DFT results

1. amorphous SiOCN (hydrogen content 11 at.%, cell composition Si<sub>40</sub>O<sub>40</sub>N<sub>18</sub>C<sub>10</sub>H<sub>14</sub>), reaction Si-C + H2S → Si-SH + H-C of one molecule with one Si-C bond, at one 1.88 Å bond picked as typical, with the attacked Si bonded to 2 O, 1 N and 1 C, and the leaving C to 2 H and 2 Si at angles of 106°, 106° and 129° to the bond: r²SCAN+rVV10 (remark: this method missed its lab check on reaction energies; the glass is a bond-switching model) free energy of reaction (each gas at 1 bar, 25 °C) 1.91 eV, free energy of reaction (each gas at 1 bar, 400 °C) 2.55 eV, free energy of reaction (each gas at 1 bar, 900 °C) 3.36 eV
2. amorphous-phase GeSe<sub>2</sub>, reaction Se-Se + CH3OH → Se-OCH3 + H-Se of one molecule with one Se-Se bond, at one 2.38 Å bond picked for a low transition state, with the attacked Se bonded to 1 Ge and 1 Se, and the leaving Se to 1 Ge and 1 Se at an angle of 96° to the bond: r²SCAN+rVV10 (remark: this method missed its lab check on reaction energies; a learned potential made the glass; counted from a lower form of the glass) free energy of reaction (each gas at 1 bar, 25 °C) 1.37 eV, free energy of reaction (each gas at 1 bar, 400 °C) 2.01 eV, free energy of reaction (each gas at 1 bar, 900 °C) 2.81 eV
3. Si<sub>30</sub>C<sub>10</sub>O<sub>55</sub>H<sub>30</sub> model of organosilicate glass (SiCOH) with a methyl-to-silicon ratio of 1:3, reaction Si-CH3 + CH3OH → Si-OCH3 + CH4 of one molecule with one Si-CH3 bond, at one 1.83 Å bond picked as typical, with the attacked Si bonded to O at 1.61, O at 1.62, O at 1.64 and C at 1.83 Å, and the leaving C to 3 H and 1 Si at angles of 110°, 111° and 112° to the bond: r²SCAN+rVV10 (remark: this method missed its lab check on reaction energies; the glass is a bond-switching model) free energy of reaction (each gas at 1 bar, with the by-product removed to the gas, 25 °C) -1.18 eV, free energy of reaction (each gas at 1 bar, with the by-product removed to the gas, 400 °C) -1.06 eV, free energy of reaction (each gas at 1 bar, with the by-product removed to the gas, 900 °C) -0.89 eV